CsRbTe<sub>2</sub> (space group #26); HSE; theoretical bandgap 1.74 eV
Ba<sub>2</sub>Ga<sub>3</sub>Si (space group #38); vdW-DF2; volume per atom 30.8 A^3/atom
TiZn<sub>2</sub>Sb (space group #119); MACE-MPA-0 (machine-learned potential); wavenumber of the lowest-lying optical phonon at the Brillouin zone centre (negative if imaginary) 97.84 cm^-1
Fe<sub>9</sub>SnSi<sub>2</sub> (space group #71); GGA-PBEsol; incompressibility 219 GPa